Computed values

1. gas-phase reaction SiCl3(CH2CH2CH3) + B(OH)(OSiH3)2 → SiCl2(CH2CH2CH3)(OB(OSiH3)2) + HCl, second reactant: a molecular model of boron's hydroxyl; surface modeled: silica: ωB97M-V//ωB97X-D3(BJ) (remark: not checked against measurements; part of the path wasn't followed, so the barrier may be higher) ΔH‡(298 K) relative to separated reactants on the singlet surface 90.7 kJ mol⁻¹